Simulation summary

COOH/Mo(110) with 2.3 acac nm⁻² preadsorbed, 1.75 nm² cell, acac: acetylacetonate by RPBE//rev-vdW-DF2 (remark: the same calculation in rev-vdW-DF2 missed its lab check on clean surfaces; the layer has a lower arrangement that the search missed; the clean surface's cell may differ in width) → change in adsorption energy from the clean surface (positive if weaker) 0.60 eV